Compound & Space group & Case & Theory & Remark & Computed E$_{gap}$ [eV] \\
\hline
ruthenium cobalt lead oxide RuCoPbO$_6$ & #149 & at 6 gigapascals & v2-sregTM & - & 0.0 \\
barium lead nitride BaPb$_2$N$_2$ & #164 & - & LDA & - & 0.3 \\
barium lead vanadium oxide Ba$_2$PbV$_6$O$_{18}$ & #21 & - & MS2 & - & 3.2 \\
In$_4$GaP$_3$As$_2$ & #160 & -1.5% strain applied along the [11$\bar{2}$0] axis & N12 & doubtful: the gap is so narrow that the bands may be crossed or inverted & 0.1 \\
ordered Sn$_{0.1875}$Si$_{0.3125}$Ge$_{0.5}$ & #160 & - & r2SCAN+rVV10 & doubtful: the gap is so narrow that the bands may be crossed or inverted & 0.0 \\
Li$_4$CuNBrCl & #44 & under biaxial strain of -1% in the (010) plane & rMS-RPBEl & - & 1.5 \\
calcium silver phosphide CaAg$_4$P$_2$ & #65 & at 10 gigapascals & HISS & - & 0.0 \\
Sc4SSe3Te2 & R3m & - & vdW-DF & - & 0.7 \\
WCu$_4$Al$_3$ intermetallic & #139 & - & r2SCAN+rVV10 & - & 0.0 \\
CaYCuAg intermetallic & #216 & - & PBEsol & - & 0.0 \\
AlB$_2$P$_3$ & #156 & - & r2SCAN+D3(BJ) & - & 0.5 \\
W3RuN4 & P-3m1 & - & r2SCAN & - & 0.0 \\
Pb4Bi2O & I4/mmm & - & vdW-DF-cx & - & 0.0 \\
LiIn$_2$SbS$_2$ & #119 & constrained to the LiIn$_2$AsS$_2$ lattice & r2SCAN & - & 0.3 \\
Mg$_2$Cd$_2$S$_3$Te & #160 & - & revTPSS & - & 0.7 \\
Ti$_2$NbAu intermetallic & #123 & constrained to the Zr$_2$NbAu lattice & TM & - & 0.0 \\